Calculated properties

Li2SrGeS4 [I-42m], Al on Ge's site
functional: r2SCAN with HSE06 band edges
no. of unpaired e⁻ (charge +1): 0.00
no. of unpaired e⁻ (charge 0): 1
no. of unpaired e⁻ (charge -1): 0.00

Fe5Ga3 [Cmmm], (010) surface, a half layer of Ga termination above 2 Fe and, on the other side, a half layer of Ga termination above Fe3Ga
functional: r2SCAN
mean specific surface energy: 1.80 J m-2
tensile surface stress averaged over both faces and all in-plane directions: 1.8 N/m

TeO2 [P-1], (10-1) surface, O termination above Te, from the bulk band edges
functional: r2SCAN+rVV10
EA: 3.03 eV

Ti4InN [Cmcm], (010) surface, 2 Ti termination above TiInN
functional: r2SCAN
displacement of surface titanium atoms away from the middle of the slab: -0.03 Å

SrAg2Al5 [Immm], (100) surface, SrAg2Al5 termination above SrAg2Al5
functional: r2SCAN
WF: 4.12 eV

wurtzite AlN [P63mc], Zn on Al's site next to a vacancy of Al
functional: HSE06
remark: Zn_Al–v_Al(-4) may not be converged; Zn_Al–v_Al can rearrange into a lower defect; shallow levels aren't counted
lowest stable charge state: -4 e

HfZrO4 [P21], neutral V_Hf, Hf-rich
functional: r2SCAN
E_form: 15.67 eV

Li4WO5 [P-1], Tb_Li, site 2i at 0.07 0.19 0.7
functional: HSE06
remark: 4f levels left out
charge-state transition level (0/+2) referenced to the VBM: 3.85 eV
charge-state transition level (0/+2) under the CBM: 1.21 eV
charge-state transition level (−2/0) referenced to the VBM: 4.11 eV
charge-state transition level (−2/0) under the CBM: 0.95 eV

NbV2B4 [Immm], (011) surface, B termination above B and V
functional: r2SCAN
directionally averaged tensile surface stress: 1.1 N/m

zincblende GaSb, nearest-neighbor Si_Sb–Be_Ga pair
functional: r2SCAN
lowest calculated energy vs. the NN pair (charge -2, separation 5.09 Å): -0.30 eV

Ag2CdGeTe3Se [Cm], F_Te, site 4b at 0.12 0.23 0.73
functional: HSE06
charge-state transition level (0/+1) referenced to the VBM: 0.63 eV
charge-state transition level (0/+1) under the CBM: 0.01 eV

CaFe3Ti4O12 [Im-3]
functional: r2SCAN+U
V/N: 10.5 Å³ per atom